DFT results

ordered Sc3Ga0.25Al0.75 (P4/mmm, no. 123), Sc-site Mn (Mn_{Sc}) (site 3 of 5), 1 in 24 | DFT (PBEsol) | ΔE_sub: 0.77 eV
ordered In0.5Al0.5P (I-42d, no. 122), In-site Ge (Ge_{In}), 1 in 8 | DFT (PBEsol) | ΔE_sub: 1.08 eV
Sc3PdAg3O8 (scandium palladium silver oxide) (C2/m, no. 12), Ag-site Cd (Cd_{Ag}) (site 2 of 2), 1 in 6 | HSE06 hybrid DFT (remark: doubtful: the cells may differ in a second way, such as a distortion that only some of them made, so their differences needn't come from the stated change) | ΔE_sub: -0.34 eV
Zr2WTiTe8 (zirconium tungsten titanium telluride) (P-1, no. 2), Zr-site Ta (Ta_{Zr}), 1 in 6 | OFR2 (remark: doubtful: it includes the strain energy of another functional's geometry) | ΔE_sub: 1.58 eV